## CoCu3 (I4/mmm)
PBEsol+DMFT results
largest screened d-shell local moment in the paramagnetic phase: 1.349 μ_B
max. d-shell μ_inst: 1.716 μ_B
quasiparticle mass renormalization: 5.171